Computed values

crystal; symmetry; method; remark; heat of formation [eV atom⁻¹]
ZrGeSi₂O₈; I4̄; DFT-LDA; doubtful: it includes the strain energy of another functional's geometry; -2.95
Cu₄AgCo; Pm; DFT-LDA; doubtful: it includes the strain energy of another functional's geometry; 0.17